1. FeS2Se2V in P-6m2: DFT-PBE DOS near E_F (about ±0.2 eV) 0.521 states/eV per atom, near-E_F spin polarization -33.85 %, largest local spin magnetic moment μ_spin 1.309 Bohr magnetons
2. BrPW in P-6m2: DFT (LDA) DOS near E_F (about ±0.2 eV) 0.788 states/eV per atom
3. Fe3MnN in P4/mmm: DFT-PBE DOS near E_F (about ±0.2 eV) 1.120 states/eV per atom, near-E_F spin polarization -33.20 %, largest local spin magnetic moment μ_spin 2.943 Bohr magnetons
4. NbS2Se2Ta in P3m1: PBE+D3(BJ) DOS near E_F (about ±0.2 eV) 0.850 states/eV per atom
5. AuCoFe3Pd in Amm2, with the lattice vectors of Fe3CoPdNi: DFT-PBE DOS near E_F (about ±0.2 eV) 0.625 states/eV per atom, near-E_F spin polarization -55.48 %, largest local spin magnetic moment μ_spin 2.752 Bohr magnetons
6. lanthanum dihydride (LaH2) in Fm-3m, with the lattice vectors of LuH2: DFT-r2SCAN DOS near E_F (about ±0.2 eV) 0.217 states/eV per atom, average Fermi velocity 7.196 10⁵ m/s
7. La3Tl in Pm-3m, under biaxial strain of +2.4% in the (001) plane: rev-vdW-DF2 DOS near E_F (about ±0.2 eV) 1.298 states/eV per atom, average Fermi velocity 2.860 10⁵ m/s
8. Ru5TiW4 in P4/mmm: vdW-DF2 DOS near E_F (about ±0.2 eV) 0.944 states/eV per atom